Simulation summary

We ran DFT-LDA on a neutral Cu interstitial in Ga6NP5 in C222 (24-atom cell, from the pure elements) (remark: doubtful: it includes the strain energy of another functional's geometry) and found that its E_form is 1.58 eV.

When a neutral Br vacancy in a sheet of YFBr2 (36-atom cell, from the pure elements) is calculated with AM05 (remark: doubtful: it includes the strain energy of another functional's geometry), the E_form is 4.05 eV.

When a neutral Cs-site vacancy in CoLiCs2C6N6 in Fm-3m (32-atom cell, from the pure elements) is calculated with DFT-LDA (remark: doubtful: it includes the strain energy of another functional's geometry), the E_form is 5.77 eV.

When neutral H at an interstitial site in MoTaS4 in R3m (24-atom cell, from the pure elements) is calculated with PET-OMAD-S (machine-learned potential) (remark: doubtful: it includes the strain energy of another functional's geometry), the E_form is -0.27 eV.

We ran DFT (PBEsol) on a neutral C-site vacancy (next to 1 Cr and 5 Nb) in CrWNb2C2 in P4mm (24-atom cell, from the pure elements) and found that its E_form is 1.26 eV.

We ran HSE06 hybrid DFT on a neutral Pd-site vacancy (12-fold site) in SnPd5Ge in P4/mmm (28-atom cell, from the pure elements) (remark: doubtful: it includes the strain energy of another functional's geometry) and found that its E_form is 1.56 eV.

When neutral H at an interstitial site in ReIn6O12 in R-3 (38-atom cell, from the pure elements) is calculated with r2SCAN+rVV10 (remark: doubtful: it includes the strain energy of another functional's geometry), the E_form is -0.09 eV.

We ran DFT (PBEsol) on neutral H at an interstitial site in Pt7Co5 in Cm (36-atom cell, Pt-rich) and found that its E_form is 0.30 eV.